Zr3Ru4Al (Pmmm) by r2SCAN → absorption of a small sphere in water (400 to 700 nm) 8.5 μm²/μm³, absorption of a small sphere in water (700 to 1350 nm) 4.8 μm²/μm³
Ac2H2TeS (P-3m1, No. 164) by r2SCAN shifted to the HSE06 gap → refractive index at 589 nm (across c) 2.72, refractive index at 589 nm (along c) 2.74
K2HgMnCl6 (P-1, No. 2) by r2SCAN+U+rVV10 → quadrupole coupling size (Mn) 3.05 MHz, highest NQR line (Mn) 0.904 MHz
C12H12BiI3N2 (P-1, No. 2) by r2SCAN+rVV10 → elastic constant (C24) -2.5 GPa, elastic constant (C25) -1.0 GPa, elastic constant (C26) 17.2 GPa, elastic constant (C34) 0.7 GPa, elastic constant (C35) -0.5 GPa, elastic constant (C36) -1.6 GPa
CaHfZnSb3 (P21/m, No. 11) by r2SCAN+rVV10 → interband ε2 (3 eV) 15, interband ε2 (5 eV) 8.8
V3Ru4Ge (R-3m, No. 166) by r2SCAN → volume 13.4 Å³/atom
ZrCo2Zn (P4/mmm, No. 123) by r2SCAN → field gradient Vzz (Zr) 3.92 ×10²¹ V/m², field gradient's asymmetry (Zr) 0.00, quadrupole coupling size (Zr) 16.7 MHz, highest NQR line (Zr) 5.00 MHz, field gradient Vzz (Co) -2.72 ×10²¹ V/m², field gradient's asymmetry (Co) 0.09
C4H8N2O2S (P-1, No. 2) by r2SCAN+rVV10 shifted to the HSE06 gap → refractive index at 589 nm (at 21° from b) 1.55, refractive index at 589 nm (at 32° from a) 1.94, refractive index at 589 nm (at 15° from c) 2.26
LaCo2Ge2 (I4/mmm, No. 139) by r2SCAN → mean Bader charge (La) 1.54 e, mean Bader charge (Co) -0.22 e, mean Bader charge (Ge) -0.55 e
La2IrPt (P-3m1, No. 164) by r2SCAN → absorption of a small sphere in water (400 to 700 nm) 13 μm²/μm³, absorption of a small sphere in water (700 to 1350 nm) 8.7 μm²/μm³
Cs3NaMnCl6 (R-3c, No. 167) by r2SCAN+U+rVV10 → calculated least direct gap 4.79 eV
RaPtCl5 (C2/c) by r2SCAN+rVV10 → volume 25.6 Å³/atom